Computed values

Calculations on Al2O3 [R-3] (+0.8% biaxial strain in the (0001) plane) with rigid-ion Morse (force field) yield a ΔE vs. the undeformed cell of 2.139 meV/atom and an average of the two in-plane principal stresses (tension taken as positive) of 4.906 GPa.
Calculations on wurtzite SiGe [P63mc] (-1.6% biaxial strain in the (0001) plane) with DFT-PBE yield a ΔE vs. the undeformed cell of 6.857 meV/atom and an average of the two in-plane principal stresses (tension taken as positive) of -3.208 GPa.
With MACE-MPA-0 (machine-learned potential), we obtain for rhombohedral MnCo [R-3m] (ε_[11-20] = -2%, uniaxial) a ΔE vs. the undeformed cell of 3.818 meV/atom and a uniaxial normal stress (compression negative) of -5.925 GPa.
Calculations on a 2D slab of GeBiSbTe₄ (ε_biax = +3% in plane) with PET-MAD-S 1.6 (machine-learned potential) yield a ΔE vs. the undeformed cell of 11.03 meV/atom and an average in-plane stress (tensile positive) of 2.455 N/m.
With DFT-PBEsol, we obtain for rhombohedral ordered Ge₀.₅Si₂.₅N₄ [R-3m] (-2% equibiaxial strain in (0001)) a ΔE vs. the undeformed cell of 17.52 meV/atom and an average of the two in-plane principal stresses (tension taken as positive) of -16.71 GPa.
Calculations on cubic ordered TlMg₀.₅Zn₀.₅H₃ [Fm-3m] (+2.4% biaxial strain in (110), no Poisson relaxation) with DFT-PBEsol yield a ΔE vs. the undeformed cell of 4.560 meV/atom and an average of the two in-plane principal stresses (tension taken as positive) of 2.658 GPa.
With MACE-MPA-0+D3(BJ) (machine-learned potential), we obtain for trigonal SnPtS₂Se₂ [P3m1] (ε_[1-100] = +1.2%, uniaxial) a ΔE vs. the undeformed cell of 1.087 meV/atom and a uniaxial normal stress (compression negative) of 1.309 GPa.
Calculations on a sheet of GeBiInTe4 (-0.5% biaxial strain in its plane) with SevenNet-l3i5 (machine-learned potential) yield a ΔE vs. the undeformed cell of 0.293 meV/atom and an average in-plane stress (tensile positive) of -0.409 N/m.
Calculations on monoclinic Mn₃Ni₃Sn₂ [Pm] (ε_[100] = +2.4%, uniaxial) with MACE-MPA-0 (machine-learned potential) yield a ΔE vs. the undeformed cell of 2.905 meV/atom and a uniaxial normal stress (compression negative) of 2.524 GPa.
With SevenNet-0 (machine-learned potential), we obtain for orthorhombic cadmium germanium diarsenide [Amm2] (-2% equibiaxial strain in (001)) a ΔE vs. the undeformed cell of 1.681 meV/atom and an average of the two in-plane principal stresses (tension taken as positive) of -0.536 GPa.
With GFN1-xTB (tight binding), we obtain for trigonal Ga₂InP₃ [P3m1] (-0.75% equibiaxial strain in (0001)) a ΔE vs. the undeformed cell of 1.170 meV/atom and an average of the two in-plane principal stresses (tension taken as positive) of -1.094 GPa.
With DFT-r2SCAN, we obtain for hexagonal LuPdIn [P-62m] (-1% equibiaxial strain in (0001)) (remark: doubtful) a ΔE vs. the undeformed cell of 2.112 meV/atom.
With MACE-MPA-0 (machine-learned potential), we obtain for kesterite Cu₂ZnGeTe₄ (+1.6% biaxial strain in (001), no Poisson relaxation) a ΔE vs. the undeformed cell of 4.237 meV/atom and an average of the two in-plane principal stresses (tension taken as positive) of 1.446 GPa.
With DFT-PBEsol, we obtain for rhombohedral ordered InP₀.₅As₀.₅ [R3m] (ε_[11-20] = +1%, uniaxial) a ΔE vs. the undeformed cell of 0.618 meV/atom and a uniaxial normal stress (compression negative) of 0.765 GPa.
With PET-OMAD-S (machine-learned potential), we obtain for orthorhombic lead metatantalate [Pnma] (ε_[001] = +1.6%, uniaxial) a ΔE vs. the undeformed cell of 1.549 meV/atom and a uniaxial normal stress (compression negative) of 2.317 GPa.
With PET-OMat-S (machine-learned potential), we obtain for tetragonal Zr₄CAs₄ [I4/mmm] (-3.6% biaxial strain in (001), no Poisson relaxation) a ΔE vs. the undeformed cell of 44.51 meV/atom and an average of the two in-plane principal stresses (tension taken as positive) of -8.047 GPa.